DFT results

Q: What does HSE06 hybrid DFT give for DyPmS4Tl2 in P2/m (remark: 4f levels left out)?
A: The computed E_gap is 2.1 eV.

Task: estimate the HSE06 hybrid DFT result for MgMn4Nb4O24Ta4 in P2.
Answer: computed E_gap 1.3 eV

Q: What does HSE06 hybrid DFT give for C12H8MnN10 in P-1?
A: The computed E_gap is 3.1 eV.

Q: What does HSE06 hybrid DFT give for Cs3F7Th in Cm?
A: The computed E_gap is 7.8 eV.

Task: estimate the HSE06 hybrid DFT result for AgCsS3U in Cmcm.
Answer: computed E_gap 2.2 eV

Task: estimate the r2SCAN meta-GGA result for Ag2AuZn6 in C2/m.
Answer: computed E_gap 0.0 eV

Task: estimate the HSE06 hybrid DFT result for O3PRb in Pnma.
Answer: computed E_gap 6.7 eV

Task: estimate the HSE06 hybrid DFT result for AgFO3S in C2/m.
Answer: computed E_gap 4.7 eV

Q: What does HSE06 hybrid DFT give for Li6O7Ru2 in P-1?
A: The computed E_gap is 0.9 eV.

Task: estimate the HSE06 hybrid DFT result for Br6CrNaRb2 in Fm-3m.
Answer: computed E_gap 2.7 eV

Task: estimate the r2SCAN meta-GGA result for AgVSe2 in Pbcm.
Answer: computed E_gap 0.4 eV

When S2Zr (phase not stated) is measured, the band gap is 1.7 eV (bulk).
Task: estimate the HSE06 hybrid DFT result for S2Zr in P63/mmc.
Answer: computed E_gap 1.7 eV

Task: estimate the GW (G0W0 from HSE06) result for As3Cd2SbSn2 in C2.
Answer: computed E_gap 0.2 eV

Q: What does HSE06 hybrid DFT give for CsCoScCl6 in C2?
A: The computed E_gap is 4.5 eV.

Task: estimate the HSE06 hybrid DFT result for NH4Be(NH3)F3·NH3 in P212121.
Answer: computed E_gap 7.0 eV

Task: estimate the HSE06 hybrid DFT result for LiNO3·3H2O in Cmcm.
Answer: computed E_gap 5.5 eV

Q: What does r2SCAN meta-GGA give for Sr4In3Sn in Pmm2?
A: The computed E_gap is 0.0 eV.

Q: What does r2SCAN+rVV10 give for BaSiS3 in C2/c?
A: The computed E_gap is 3.1 eV.

Q: What does HSE06 hybrid DFT give for VC10O6N3H8 in C2?
A: The computed E_gap is 4.1 eV.

Task: estimate the HSE06 hybrid DFT result for KCuZrTeSe2 in Cmcm.
Answer: computed E_gap 0.4 eV

Task: estimate the HSE06 hybrid DFT result for BrCuIO2Pb2 in Cm.
Answer: computed E_gap 1.5 eV

Q: What does HSE06 hybrid DFT give for AlLi3Sb2 in Ibam?
A: The computed E_gap is 0.5 eV.

Task: estimate the HSE06 hybrid DFT result for K2O14Pu3Se2 in P-1.
Answer: computed E_gap 2.7 eV

Q: What does HSE06 hybrid DFT give for La2Mg3P6Si in Pnma?
A: The computed E_gap is 0.6 eV.